First-principles data

Q: What does HSE06 give for orthorhombic ordered Mg0.5Hg0.5Te [No. 31] (1 GPa)?
A: The softest optical mode frequency at q = 0 (negative if unstable) is 22.87 cm⁻¹.